Computed values

(100) VCs₂F₄ surface (I4/mmm, no. 139), thickness t = 6.3 Å by PBEsol+DMFT (remark: not the ground state) → largest screened d-shell local moment in the paramagnetic phase 2.975 Bohr magnetons, largest instantaneous d-shell moment m_inst 3.008 Bohr magnetons
Bi₂PdSrO₆ (R3, no. 146) by hybrid DFT (HSE06) → calculated maximum bandgap in the neighbourhood of the Fermi energy 2.204 eV, calculated energy separation between the highest filled and lowest empty states 2.204 eV
(110) AgYS₂ surface (C2/m, no. 12), thickness t = 11.5 Å by hybrid DFT (HSE06) → mean nearest-neighbour distance 2.507 Å, z_max − z_min of the slab's atomic positions 10.78 Å, shortest interatomic contact 2.376 Å
BaPtZn (P-6m2), (11-20) surface, 17.5 Å film by DFT (r2SCAN) → DOS within ~0.2 eV of E_F 0.357 states/eV per atom
CuLi₂As (Cmcm, no. 63) by PET-MAD-S 1.6 (machine-learned potential) → E_form -0.6 eV atom⁻¹
(010) Zr₄BTe₄ surface (C2/m, no. 12), thickness t = 7.5 Å by DFT (r2SCAN) (remark: doubtful: it includes the strain energy of another functional's geometry) → E_surf 1.1 J/m2
Sc₆SiSe₅, thin film exposing the (010) face, ~12 Å slab cut parallel to {110} of the cubic parent structure, with Y occupying the outermost Sc sites by hybrid DFT (HSE06) → work function 2.6 eV
Ga4AlSb5 (Cm), neutral Ga-on-Sb antisite (site 5 of 5), 30-atom cell by DFT (PBEsol) → mean outward displacement of first-shell atoms from the defect site -0.177 Å, largest atomic shift in the host crystal 0.197 Å
HfZrCN (P3m1), P substituting for C (site 1 of 3), 8.33% P by SG4 → DOS within ~0.4 eV of E_F 0.259 states/eV per atom
AlAsSiS (P3m1), sheet, 2 layers by rVV10 → harmonic average of the effective mass of holes over crystal directions 0.180 m0
Mo3B2 (P4/mbm), La substituting for Mo (12-fold site), 1 in 18 by DFT (LDA) → DOS within ~0.4 eV of E_F 0.572 states/eV per atom
ScMg₄Ca₃ (P4/mmm, no. 123), Ba atom occupying a Ca lattice site (next to 5 Ca, 8 Mg and 1 Sc), 1 out of 12 by DFT (LDA) (remark: doubtful: it includes the strain energy of another functional's geometry) → substitutional energy 0.2 eV
Nb₂Ti₂CN₃ (P4/mmm, no. 123), neutral C-on-N antisite (next to 2 Nb and 4 Ti), periodic cell with 32 atoms by r2SCAN+D3(BJ)-ATM → DOS within ~0.4 eV of E_F 0.397 states/eV per atom
Rb₅KAsBi (P3m1, no. 156) by MACE-MPA-0 (machine-learned potential) → polycrystalline shear wave velocity 0.995 km s⁻¹, Debye temperature Θ_D from the average sound velocity 92.01 K
Zn₂BaSb₂ (P-3m1, no. 164) by DFT (PBEsol) → DOS within ~0.2 eV of E_F 0.050 states/eV per atom
TaMoSi (P-62m), (10-10) surface, 11.9 Å film by rev-vdW-DF2 (remark: doubtful: it includes the strain energy of another functional's geometry) → E_surf 3.0 J/m2
(100) Al₃Ca₂ surface (Fdd2, no. 43), thickness t = 10.1 Å by DFT (LDA) → DOS within ~0.2 eV of E_F 0.749 states/eV per atom
alpha-Ge₃N₄, Zn atom occupying a Ge lattice site (site 1 of 2), 1 out of 12 by GAM → calculated maximum bandgap in the neighbourhood of the Fermi energy 2.052 eV, calculated energy separation between the highest filled and lowest empty states 0.035 eV
Sc2Hf3NbN6 (C2/m), P substituting for N (site 1 of 2), 1 in 18 by hybrid DFT (HSE06) → substitutional energy 3.4 eV
Pd₆MoTi (Pmm2, no. 25), neutral vacant Pd site (site 3 of 4), periodic cell with 32 atoms by r2SCAN+SOC → DOS within ~0.4 eV of E_F 0.655 states/eV per atom
Ga₂Cu₂Ag (P4/mbm, no. 127), Pt atom occupying a Cu lattice site, 1 out of 12 by r2SCAN+SOC → DOS within ~0.4 eV of E_F 0.204 states/eV per atom
AgPSe (Pnma), (100) surface, 12.3 Å film by MS-PBEl (remark: doubtful: it includes the strain energy of another functional's geometry) → E_surf 0.1 J/m2
Sn₂Ge₄SeTe₅ (P3m1, no. 156), Bi atom occupying a Sn lattice site (3-fold site), 1 out of 6 by DFT (LDA) (remark: doubtful: it includes the strain energy of another functional's geometry) → substitutional energy 0.7 eV
InNbO4 (P2/c), Cr substituting for In, 1 in 4 by DFT (r2SCAN) → substitutional energy -0.9 eV
(100) CaCs₂Cl₂I₂ surface (I4/mmm, no. 139), thickness t = 13.5 Å by DFT (LDA) → calculated E_g 3.5 eV
RbICl6 (C2/m), Br substituting for Cl (site 1 of 2), 1 in 24 by DSH (remark: doubtful: the cells may differ in a second way, such as a distortion that only some of them made, so their differences needn't come from the stated change) → calculated maximum bandgap in the neighbourhood of the Fermi energy 3.479 eV, calculated energy separation between the highest filled and lowest empty states 3.479 eV
(110) C49-TiSi₂ surface, thickness t = 6.8 Å by DFT (PBEsol) → E_surf 2.2 J/m2
Sr2CuO2ClI (I4mm), (100) surface, 7.9 Å film by hybrid DFT (HSE06) → calculated E_g 0.0 eV
(100) SnIn₄ surface (P4/nbm, no. 125), thickness t = 12.9 Å by DFT (r2SCAN) → E_surf 0.5 J/m2
GaAl₃In₄S₆Se₂, 2D sheet by DFT (r2SCAN) → mean nearest-neighbour distance 2.361 Å, separation of the outermost nuclei along the surface normal 5.052 Å, lattice parameter along the a axis 7.517 Å, unit cell dimension b 13.06 Å, mean Ga–neighbor distance (4 nearest neighbors) 2.417 Å, mean Al–neighbor distance (4 nearest neighbors) 2.428 Å
BiK₃As₆Se₁₂ (P-3, no. 147), neutral vacant Se site (4-fold site), 44-site supercell, all Δμ = 0 relative to the elemental phases by AM05 (remark: doubtful: it includes the strain energy of another functional's geometry) → defect formation enthalpy ΔH_f 1.1 eV
ZnHgCdS₃ (Pmm2, no. 25), Au atom occupying a Zn lattice site (site 2 of 2), 1 out of 4 by DFT (PBEsol) (remark: doubtful) → total spin magnetic moment of the cell 0.438 Bohr magnetons, highest spin moment of any atom 0.098 Bohr magnetons